Computed values

| compound | system | method | remark | gain of s electrons in the atom's sphere (relative to the same atom without the defect) |
|---|---|---|---|---|
| amorphous InGaZnO4 of low density (4.75 g/cm³) | In atom (with a share of the trapped electrons; neighbours O at 2.15, 2.18 and 2.19 Å; nearest metal Ga at 2.77 Å; 1.6 Å from the defect) at an O vacancy (charge 0; the missing O was bonded to 1 In and 1 Ga; nearest metals In at 1.6 Å, Ga at 1.6 Å, In at 3.2 Å, Zn at 3.6 Å and Ga at 3.8 Å) | DFT (r2SCAN) | a learned potential made the glass | 0.11 |